DFT results

MACE-MPA-0 (machine-learned potential) predicts that RuInSn in P4/nbm (m/n superlattice, m = 2, n = 2) has a Hill-averaged shear modulus GH of 50.24 GPa, an aggregate Young's modulus Y (VRH) of 128.5 GPa, a ν_VRH of 0.279, a polycrystalline longitudinal elastic wave velocity vl of 4.271 km s⁻¹, an aggregate shear-wave velocity VS of 2.364 km s⁻¹ and a θD from elastic constants of 286.0 K.
MACE-MPA-0 (machine-learned potential) predicts that RhPtAg in P2/m (m/n superlattice, m = 1, n = 1) has a Hill-averaged shear modulus GH of 61.91 GPa, an aggregate Young's modulus Y (VRH) of 165.6 GPa, a ν_VRH of 0.337, a polycrystalline longitudinal elastic wave velocity vl of 4.206 km s⁻¹, an aggregate shear-wave velocity VS of 2.084 km s⁻¹ and a θD from elastic constants of 277.8 K.
PET-OMat-S (machine-learned potential) gives Mg2Zn2S2SeTe in Pmm2 (1 + 1 superlattice) a Hill-averaged shear modulus GH of 20.64 GPa, an aggregate Young's modulus Y (VRH) of 54.53 GPa, a highest Γ-point phonon frequency of the simulation cell of 353.2 cm-1, a ν_VRH of 0.321, a polycrystalline longitudinal elastic wave velocity vl of 4.566 km s⁻¹ and an aggregate shear-wave velocity VS of 2.345 km s⁻¹.
PBEsol gives MgYCuAsP in P3m1 (m/n superlattice, m = 1, n = 1) a Hill-averaged shear modulus GH of 48.82 GPa, an aggregate Young's modulus Y (VRH) of 122.9 GPa, an elastic constant C11 of 159.8 GPa, an elastic constant C12 of 52.79 GPa, an elastic constant C13 of 51.82 GPa and an elastic constant C33 of 134.5 GPa.
r²SCAN gives HfMn2Co2Zn in P-4m2 (m/n superlattice, m = 2, n = 2) (remark: doubtful) a Hill-averaged shear modulus GH of 57.82 GPa, an aggregate Young's modulus Y (VRH) of 132.0 GPa, a ν_VRH of 0.142, a polycrystalline longitudinal elastic wave velocity vl of 3.840 km s⁻¹, an aggregate shear-wave velocity VS of 2.481 km s⁻¹ and a θD from elastic constants of 337.2 K.
PET-OMat-S (machine-learned potential) predicts that Ni2GaSnAl in P2/c (2 + 2 superlattice) has a Hill-averaged shear modulus GH of 53.83 GPa, an aggregate Young's modulus Y (VRH) of 139.3 GPa, a ν_VRH of 0.294, a polycrystalline longitudinal elastic wave velocity vl of 5.072 km s⁻¹, an aggregate shear-wave velocity VS of 2.740 km s⁻¹ and a θD from elastic constants of 365.8 K.
MACE-MPA-0 (machine-learned potential) gives LiPdCu6 in P4/mmm (m/n superlattice, m = 1, n = 1) a Hill-averaged shear modulus GH of 45.42 GPa, an aggregate Young's modulus Y (VRH) of 120.3 GPa, a ν_VRH of 0.325, a polycrystalline longitudinal elastic wave velocity vl of 4.633 km s⁻¹, an aggregate shear-wave velocity VS of 2.361 km s⁻¹ and a θD from elastic constants of 338.5 K.
PET-MAD-S 1.6 (machine-learned potential) predicts that Rb4ZnCdPbSn in Cm has a Hill-averaged shear modulus GH of 6.01 GPa, an aggregate Young's modulus Y (VRH) of 15.45 GPa, a highest Γ-point phonon frequency of the simulation cell of 219.2 cm-1, a ν_VRH of 0.285, a polycrystalline longitudinal elastic wave velocity vl of 2.177 km s⁻¹ and an aggregate shear-wave velocity VS of 1.194 km s⁻¹.
PET-OMat-S (machine-learned potential) predicts that IrRhCo8 in P21/m (m/n superlattice, m = 2, n = 2) has a Hill-averaged shear modulus GH of 92.03 GPa, an aggregate Young's modulus Y (VRH) of 232.5 GPa, a ν_VRH of 0.263, a polycrystalline longitudinal elastic wave velocity vl of 5.130 km s⁻¹, an aggregate shear-wave velocity VS of 2.907 km s⁻¹ and a θD from elastic constants of 424.1 K.
PET-MAD-S 1.6 (machine-learned potential) predicts that CdAlPd2 in Fm-3m has a Hill-averaged shear modulus GH of 24.54 GPa, an aggregate Young's modulus Y (VRH) of 69.53 GPa, an elastic constant C11 of 152.0 GPa, an elastic constant C12 of 132.0 GPa, an elastic constant C44 of 44.12 GPa and a highest Γ-point phonon frequency of the simulation cell of 225.8 cm-1.
PET-OMat-S (machine-learned potential) gives SrMg3Ag2 in P6/mmm a Hill-averaged shear modulus GH of 17.67 GPa, an aggregate Young's modulus Y (VRH) of 46.07 GPa, an elastic constant C11 of 54.98 GPa, an elastic constant C12 of 25.60 GPa, an elastic constant C13 of 30.89 GPa and an elastic constant C33 of 72.50 GPa.
PET-OMat-S (machine-learned potential) predicts that BaSrNi2Zn2Si4 in C222 has a Hill-averaged shear modulus GH of 47.20 GPa, an aggregate Young's modulus Y (VRH) of 117.8 GPa, a highest Γ-point phonon frequency of the simulation cell of 319.9 cm-1, a ν_VRH of 0.248, a polycrystalline longitudinal elastic wave velocity vl of 5.162 km s⁻¹ and an aggregate shear-wave velocity VS of 2.990 km s⁻¹.
PET-OMat-S (machine-learned potential) gives TiSnS4 in Imma (1 + 1 superlattice) a Hill-averaged shear modulus GH of 25.52 GPa, an aggregate Young's modulus Y (VRH) of 63.24 GPa, a highest Γ-point phonon frequency of the simulation cell of 336.7 cm-1, a ν_VRH of 0.239, a polycrystalline longitudinal elastic wave velocity vl of 4.513 km s⁻¹ and an aggregate shear-wave velocity VS of 2.643 km s⁻¹.
PET-OMat-S (machine-learned potential) gives LaYC4 in P4/mmm (m/n superlattice, m = 1, n = 1) a Hill-averaged shear modulus GH of 30.43 GPa, an aggregate Young's modulus Y (VRH) of 82.82 GPa and a ν_VRH of 0.361.
r²SCAN gives YbPdSb in F-43m a Hill-averaged shear modulus GH of 35.16 GPa, an elastic constant C11 of 131.3 GPa, an elastic constant C12 of 58.41 GPa, a ν_VRH of 0.314 and a polycrystalline longitudinal elastic wave velocity vl of 3.717 km s⁻¹.
SevenNet-0 (machine-learned potential) gives Ti4CO2N in P4/mmm (1 + 1 superlattice) a Hill-averaged shear modulus GH of 66.88 GPa, an aggregate Young's modulus Y (VRH) of 181.8 GPa, an elastic constant C11 of 278.0 GPa, an elastic constant C12 of 216.4 GPa, an elastic constant C13 of 127.5 GPa and an elastic constant C33 of 445.7 GPa.